First-principles data

Compound	Symmetry	Theory	Product of resistivity and electron mean free path in the ab plane [10⁻¹⁶ Ω m²]	ρλ product along [001] [10⁻¹⁶ Ω m²]
Cl1 La2 O1	No. 166	r²SCAN	12.45	13.83